Simulation summary

| Compound | Case | Method | Remark | Core-level Zn 2p binding-energy shift (relative to its element's mean in the defect-free film) [eV] |
|---|---|---|---|---|
| a-InGaZnO₄ | Zn atom (neighbours O at 1.85, 1.86 and 2.04 Å; nearest metal Ga at 2.94 Å; 2.52 Å from the defect) at an O vacancy (charge +2; the missing O was bonded to 2 In, 1 Ga and 1 Zn; nearest metals Zn at 2.5 Å, In at 2.5 Å, Ga at 2.7 Å, In at 2.8 Å and Zn at 3.1 Å) | HSE06 ΔSCF on r²SCAN geometries | not checked against measurements; a learned potential made the glass; without the cell's charged background, about 0.2 eV higher per unit of positive charge | 0.58 |